{"formula": "monoclinic hafnium oxide", "sg": "#14", "case": "pair made of a F substitutional on O and a Si substitutional on Hf, S = 1/2 center of charge 0 and roughly C1 symmetry, on the O site coordinated by 3 Hf at 2.08 Å on average", "xc": "PBEsol on HSE06 geometries", "sum of F atomic spin populations [electrons]": 0.05, "sum of Hf atomic spin populations [electrons]": 0.07, "sum of O atomic spin populations [electrons]": 0.34, "sum of Si atomic spin populations [electrons]": 0.55}
{"formula": "α-cristobalite SiO2(101) with 4.9 single silanols per nm²", "case": "C atom (in C4H12NO3Si; bonded to 3 H and C; one of 2 alike) of the adsorbed product of the step O-SiH2(NEt2)* + O3 → O-SiH(NEt2)(OOOH)* (earlier: SiH2(NEt2)2 binds at O-H and loses NEt2 as HNEt2), coverage 0.61 per nm²", "xc": "r2SCAN on r2SCAN+rVV10 geometries", "remark": "the product may have lower forms", "atoms-in-molecules (AIM) charge on C in the ground state [e]": 0.00, "Bader atomic charge q(C) in the core-hole final state, hole charge counted [e]": -1.10, "adsorbate Bader electron gain in the core-hole state (overstates charge transfer)": 0.06, "peak-to-peak variation of the initial-state carbon 1s shift among like atoms [eV]": 0.26}
{"formula": "Si dangling bond (backed by two Si and one Ge) with added F near the interface of SiO2 on Si0.5Ge0.5(001) strained to Si", "case": "at a depth of 0.8 Å in the Si₀.₅Ge₀.₅ from interface 2", "xc": "HISS", "remark": "one site in one model; the site was built around H, so may be tight; a lower structure may be missing; not checked against measurements", "binding energy of F relative to a free F atom (positive if bound), charge state 0 before and after binding [eV]": 5.64, "fluorine binding energy referenced to the free atom (Fermi energy at the Si₀.₅Ge₀.₅ valence-band maximum, positive if favourable) [eV]": 5.64, "energy cost of removing the bound F as a free atom with EF at mid-gap of Si₀.₅Ge₀.₅ [eV]": 5.64, "BE w.r.t. free F atom (positive = bound, EF at Si₀.₅Ge₀.₅ CB edge) [eV]": 5.38}
{"formula": "one Ne atom on free-standing monolayer 1H-WS2 with a vacancy of one W and three of its S neighbours (cut from the upper face)", "case": "at the transition state for passing through", "xc": "r2SCAN+rVV10", "remark": "the defect has reconstructed, with an atom moved to another site", "vertical height above the monolayer's mid-plane [Å]": -0.41, "lateral dist. to defect center [Å]": 0.40, "AIM atomic charge q(Ne) [e]": -0.09, "distance from the guest Ne to the nearest W atom in the sheet [Å]": 2.98, "distance from the guest Ne to the nearest S atom in the sheet [Å]": 2.58, "mean in-plane displacement of the closest W atoms away from the guest (opening widening) [Å]": 0.09}
{"formula": "unpassivated (110) face of rutile-structured SnO₂", "case": "ordered monolayer of the phosphonic acid C7H9O3P (R-PO(OH)2 → RPO3H* + H*, R = benzyl, H* on a surface anion), 2.33 × 10¹⁴ molecules/cm², 1 per cell", "xc": "r2SCAN+rVV10 on rev-vdW-DF2 geometries", "remark": "not checked against measurements; sensitive to the slab's thickness; protons moved, so the layer isn't quite the equation's product", "monolayer formation energy per molecule from the uncoated substrate and the vapor (negative values favorable) [eV]": -4.56}
{"formula": "AlFI₂(ads) on NiAl(100) with Al termination", "xc": "rev-vdW-DF2", "ΔZPE of adsorption [eV]": 0.01, "q_ads (Bader) [e]": -1.25, "work-function difference between the surface with and without the adsorbate, one adsorbate per 1.0 nm² [eV]": 0.55, "maximum harmonic vibrational wavenumber of the adsorbate [1/cm]": 788}
{"formula": "titanium nitride (TiN)", "sg": "#225", "case": "uniaxial tension along [111] superimposed on a constant hydrostatic pressure of 8 GPa, other stress components relaxed, stress and strain relative to the hydrostatic state", "xc": "DFT-r2SCAN", "remark": "past the first instability in r2SCAN", "stiffness of the softest long-wavelength acoustic mode at a tensile strain of 17.5% [GPa]": 44.1}
{"formula": "titanium carbide (TiC)", "sg": "#225", "case": "Sn diffusing by the vacancy mechanism, substitutional on the C site, paired with V_C", "xc": "DFT-r2SCAN", "QB(Sn, TS) from Bader charge analysis [e]": -0.10, "μ(Sn) at the transition state [Bohr magnetons]": 0, "transition-state relaxation volume [Å3]": 24.5, "shortest Sn-C interatomic distance at the saddle point [Å]": 2.18, "shortest Sn-Ti interatomic distance at the saddle point [Å]": 2.44}
{"formula": "AlN(101̄0) with one OH on each top Al and one H on each top N, with adsorbed MoO₂Cl₂", "case": "adsorbed without dissociation, 1.08/nm²", "xc": "r2SCAN+rVV10", "remark": "the surface is metastable, as it has a lower form", "adsorbate net charge from Bader analysis [e]": -0.12, "adsorption-induced vacuum level shift [eV]": 1.21}
{"formula": "4H-silicon carbide", "case": "pair made of a Ti substitutional on Si and a F interstitial defect, 4H polytype, charge 0, spin 1/2, on the quasi-cubic site of Si, about Cs symmetry, nucleus: C with 4 Si at 1.88 to 1.90 Å, 5.05 Å from the atom with the most spin", "xc": "DD-PBE0 on HSE06 geometries", "remark": "this charge is never the stable one", "¹³C isotropic hyperfine parameter a_iso [MHz]": 13.9, "¹³C anisotropic hyperfine parameter b (A∥ = a + 2b) [MHz]": 0.96, "Voronoi spin population of the atom [electrons]": 0.010}
{"formula": "α-quartz germanium dioxide", "sg": "#152", "case": "Mg substitutional on Ge, net magnetization 4 μB (q = +2), 3 μB (q = +1), metastable geometry for q = +1", "xc": "HISS", "remark": "it has rearranged away from the named sites; the same atoms are lower as another defect; the spin is unsure; a real capture probably passes through an excited state; such barriers missed their lab check, and real ones can be far lower", "classical hole capture barrier at charge +1 from the configuration coordinate diagram [eV]": 0.01, "nonradiative hole capture barrier in the Marcus approximation, charge state +1 before capture [eV]": 0.00}
{"formula": "CuAu-I ordered InGaAs2", "sg": "P-4m2", "case": "S on As's site next to interstitial H, an ordered alloy, in its lowest form at each charge", "xc": "DFT-HSE06", "remark": "not checked against measurements", "change in defect formation energy at -1.5% volumetric strain under hydrostatic deformation, charge state 0 [meV]": 26, "change in defect formation energy at +1.5% volumetric strain under hydrostatic deformation, charge state 0 [meV]": -29, "change in defect formation energy at -2% biaxial strain in the (001) plane for charge state 0 [meV]": 67, "change in defect formation energy at +2% biaxial strain in the (001) plane for charge state 0 [meV]": -72, "ΔE_form (-1% strain, uniaxial stress ∥ [100] of tetragonal cell, q = 0, most stable orientation) [meV]": -5, "ΔE_form (+1% strain, uniaxial stress ∥ [100] of tetragonal cell, q = 0, most stable orientation) [meV]": -42}
{"formula": "reaction Ni(CH2CHCH2)(Cp)* → Ni(CH2CHCH)(Cp)* + H* on Si-terminated NiSi2(111) precovered with 7.8 Cl per nm²", "case": "slab cell with a surface area of 1.15 nm²", "xc": "rev-vdW-DF2", "remark": "the surface itself rearranges; the layer rearranges into a higher form than its reference, and a lower one may exist", "length of the breaking C-H bond in the transition state [Å]": 1.46, "magnitude of the imaginary vibrational wavenumber at the saddle point, slab kept rigid [1/cm]": 773, "transition-state net Bader charge of the adsorbate [e]": -0.31, "ZPVE correction to the forward barrier height [eV]": -0.18}
{"formula": "hafnium carbide (HfC)", "sg": "#225", "case": "Pd diffusing by the vacancy mechanism, C-site species + V_C pair, chemical-potential range cut off by elemental precipitation or spontaneous vacancies, stability against other compounds not imposed", "xc": "PBEsol on r2SCAN geometries", "remark": "the same calculation in r2SCAN missed its lab check; diffusion in real samples may be far faster", "Q with thermal equilibrium vacancies (Hf-rich limit) [eV]": 3.30, "Q with thermal equilibrium vacancies (C-rich limit) [eV]": 4.52}
{"formula": "iridium substituted for one silicon atom 1.4 Å beneath the silicon-terminated (011) surface of RhSi with the MnP-type structure", "case": "crystal axes b, a, c in order of increasing length", "xc": "rev-vdW-DF2", "vertical offset of Ir above the highest atoms of the clean substrate [Å]": -1.40, "Δr(Ir) relative to the lattice site [Å]": 0.34, "nearest-neighbor Ir–Si distance [Å]": 2.34, "nearest-neighbor Ir–Rh distance [Å]": 2.52, "net charge on iridium (Bader partitioning) [e]": -0.55, "maximum host-atom displacement [Å]": 0.48}
{"formula": "amorphous In-Ga-Zn oxide (In:Ga:Zn = 1:4:1)", "case": "Ga atom (bonded to 5 O at 1.85 to 2.06 Å), defect-free, quenched sample 7", "xc": "HSE06 on r2SCAN geometries", "remark": "such values missed their lab check; a learned potential made the glass", "⁷¹Ga quadrupole coupling constant (C_Q) [MHz]": -16.3}